Computed values

aqueous cleavage of the Si-H bond of SiH-H on an edge of a ten-atom cage cut from silicon and capped with H, as on a (100) face (a cluster model of silicon) by F⁻, microsolvated by 3 extra waters, 1 mol/L etchant, associative route
functional: ωB97M-V/SMD//B3LYP-D4
remark: this method missed its lab check
electronic energy of the reactant complex relative to the separated reactants: -25.8 kJ/mol
electronic energy of the first transition state relative to the separated reactants (Si-F forms): -11.6 kJ/mol
electronic energy of the intermediate relative to the separated reactants (adduct): -19.1 kJ/mol
electronic energy of the second transition state relative to the separated reactants (Si-H breaks and H transfer): 56.3 kJ/mol
electronic energy of the product complex relative to the separated reactants: -65.3 kJ/mol

the aqueous cleavage of the Si-N bond of Si(OSiH3)2(NH2)-NHSiH3 (a cluster model of silicon oxynitride) by acid hydrolysis with H3O⁺, 3 further explicit waters, etchant at 1 mol/L, associative path
functional: ωB97M-V/SMD//B3LYP-D4
remark: this method missed its lab check
electronic energy of the reactant complex relative to the separated reactants: -71.0 kJ/mol
electronic energy of the first transition state relative to the separated reactants (Si-O forms): -61.8 kJ/mol
electronic energy of the first intermediate relative to the separated reactants (adduct): -81.5 kJ/mol
electronic energy of the second transition state relative to the separated reactants (H transfer): -64.6 kJ/mol
electronic energy of the second intermediate relative to the separated reactants (adduct): -75.2 kJ/mol
electronic energy of the third transition state relative to the separated reactants (H transfer): -66.4 kJ/mol

Si–N bond cleavage in Si(NH2)3-NHSi(CH3)3 (a cluster model of SiCN) by HF together with H3O⁺ in aqueous solution, extra explicit H2O: 3, etchant: 1 mol/L, preassociated, mechanism: associative
functional: ωB97M-V/SMD//B3LYP-D4
remark: this method missed its lab check
electronic energy of the reactant complex relative to the separated reactants: -121.5 kJ/mol
electronic energy of the first transition state relative to the separated reactants (Si-F forms): -110.8 kJ/mol
electronic energy of the first intermediate relative to the separated reactants (adduct): -207.3 kJ/mol
electronic energy of the second transition state relative to the separated reactants (Si-O forms): -155.9 kJ/mol
electronic energy of the second intermediate relative to the separated reactants (adduct): -180.1 kJ/mol
electronic energy of the third transition state relative to the separated reactants (2 H transfers): -160.3 kJ/mol

the aqueous oxidation of the Ge-H bond of Ge(OH)3-H by peracetic acid, 3 further explicit waters, etchant at 1 mol/L, multistep oxidation
functional: ωB97M-V/SMD//B3LYP-D4
remark: this method missed its lab check
electronic energy of the reactant complex relative to the separated reactants: -44.9 kJ/mol
electronic energy of the first transition state relative to the separated reactants (Ge-O forms and 2 H transfers): 2.6 kJ/mol
electronic energy of the intermediate relative to the separated reactants (adduct): -15.0 kJ/mol
electronic energy of the product complex relative to the separated reactants: -427.2 kJ/mol

aqueous oxidation of the Si-C bond of Si(OH)3-CH3 (a cluster model of a low-k organosilicate) by HO2⁻, 3 extra explicit H2O, [etchant] = 1 M, multistep oxidation pathway
functional: ωB97M-V/SMD//B3LYP-D4
remark: this method missed its lab check
electronic energy of the reactant complex relative to the separated reactants: -67.8 kJ/mol
electronic energy of the first transition state relative to the separated reactants (Si-O forms): -33.4 kJ/mol
electronic energy of the intermediate relative to the separated reactants (adduct): -45.7 kJ/mol
electronic energy of the product complex relative to the separated reactants: -408.5 kJ/mol

the aqueous oxidation of the Ge-Si bond of GeH3-SiH3 (a cluster model of SiGe) by peracetic acid, 3 further explicit waters, etchant at 1 mol/L, one-step oxidation
functional: ωB97M-V/SMD//B3LYP-D4
remark: this method missed its lab check
electronic energy of the reactant complex relative to the separated reactants: -27.4 kJ/mol
electronic energy of the transition state relative to the separated reactants (Ge-O forms, Si-O forms, Ge-Si breaks, O-O breaks and H transfer): 66.4 kJ/mol
electronic energy of the product complex relative to the separated reactants: -467.6 kJ/mol

reaction in which OH⁻ cleaves the B–O bond of the borosilicate glass model fragment B(OH)2-OSi(OH)3 in an aqueous medium, microsolvated by 3 extra waters, 1 mol/L etchant, associative route
functional: ωB97M-V/SMD//B3LYP-D4
remark: this method missed its lab check
electronic energy of the reactant complex relative to the separated reactants: -103.3 kJ/mol
electronic energy of the first transition state relative to the separated reactants (B-O forms and H transfer): -69.4 kJ/mol
electronic energy of the intermediate relative to the separated reactants (adduct): -115.4 kJ/mol
electronic energy of the second transition state relative to the separated reactants (B-O breaks): -71.1 kJ/mol
electronic energy of the product complex relative to the separated reactants: -98.1 kJ/mol

the aqueous cleavage of the Si-Si bond of Si(SiH3)(OH)2-SiH3 (a cluster model of silicon) by HF with H3O⁺, 3 further explicit waters, etchant at 1 mol/L, its parts already together, associative path
functional: ωB97M-V/SMD//B3LYP-D4
remark: this method missed its lab check
electronic energy of the reactant complex relative to the separated reactants: -39.8 kJ/mol
electronic energy of the first transition state relative to the separated reactants (Si-F forms and H transfer): 1.4 kJ/mol
electronic energy of the intermediate relative to the separated reactants (adduct): -16.1 kJ/mol
electronic energy of the second transition state relative to the separated reactants (Si-Si breaks and 2 H transfers): 15.4 kJ/mol
electronic energy of the product complex relative to the separated reactants: -170.0 kJ/mol

Si–N scission by HF(aq) at Si(NH2)2-NH in cyclo-Si(NH2)2NH(SiH2NH) (Si3N4 cluster model), microsolvated by 3 extra waters, 1 mol/L etchant, associative route
functional: ωB97M-V/SMD//B3LYP-D4
remark: this method missed its lab check
electronic energy of the reactant complex relative to the separated reactants: -52.6 kJ/mol
electronic energy of the first transition state relative to the separated reactants (Si-F forms): -45.4 kJ/mol
electronic energy of the first intermediate relative to the separated reactants (adduct): -116.2 kJ/mol
electronic energy of the second transition state relative to the separated reactants (H transfer): -85.6 kJ/mol
electronic energy of the second intermediate relative to the separated reactants (adduct): -95.4 kJ/mol
electronic energy of the third transition state relative to the separated reactants (Si-N breaks and H transfer): -92.4 kJ/mol

aqueous-phase Si–N bond breaking by HF in silicon nitride modeled by the Si(NHSiH3)F2-NHSiH3 cluster, microsolvated by 3 extra waters, 1 mol/L etchant, associative route
functional: ωB97M-V/SMD//B3LYP-D4
remark: this method missed its lab check
electronic energy of the reactant complex relative to the separated reactants: -20.4 kJ/mol
electronic energy of the first transition state relative to the separated reactants (Si-F forms and 2 H transfers): -16.4 kJ/mol
electronic energy of the first intermediate relative to the separated reactants (adduct): -51.8 kJ/mol
electronic energy of the second transition state relative to the separated reactants (H transfer): -47.1 kJ/mol
electronic energy of the second intermediate relative to the separated reactants (adduct): -79.6 kJ/mol
electronic energy of the product complex relative to the separated reactants: -114.1 kJ/mol

the aqueous cleavage of the Si-Si bond of SiH(SiH3)2-SiH3 (a cluster model of silicon) by HCl, 3 further explicit waters, etchant at 1 mol/L, its parts already together, direct path with no adduct
functional: ωB97M-V/SMD//B3LYP-D4
remark: this method missed its lab check
electronic energy of the reactant complex relative to the separated reactants: -29.3 kJ/mol
electronic energy of the transition state relative to the separated reactants (Si-Cl forms, Si-Si breaks and H transfer): 103.2 kJ/mol
electronic energy of the product complex relative to the separated reactants: -61.4 kJ/mol

the aqueous cleavage of the In-As bond of In(OH)2(H2O)-AsH2 (a cluster model of InAs) by HF2⁻, 3 further explicit waters, etchant at 1 mol/L, a path on which the metal first binds the new group
functional: ωB97M-V/SMD//B3LYP-D4
remark: this method missed its lab check; includes the metal's uptake of water; the metal may hold too few waters
electronic energy of the reactant complex relative to the separated reactants: -97.7 kJ/mol
electronic energy of the first transition state relative to the separated reactants (In-F forms): -84.1 kJ/mol
electronic energy of the first intermediate relative to the separated reactants (with the bond whole and a new group other than water on the metal): -93.0 kJ/mol
electronic energy of the second transition state relative to the separated reactants (H transfer): -9.7 kJ/mol
electronic energy of the second intermediate relative to the separated reactants (with the bond whole and a new group other than water on the metal): -50.1 kJ/mol
electronic energy of the third transition state relative to the separated reactants (In-F forms): -21.3 kJ/mol